Computed values

PBEsol at r²SCAN's lattice predicts that the Ti_In-N_O associate in cubic indium oxide (C1-symmetric defect with net charge 0) (remark: the structure may be metastable in r2SCAN) has a bond length r(N–Ti) in the defect centre of 1.862 Å.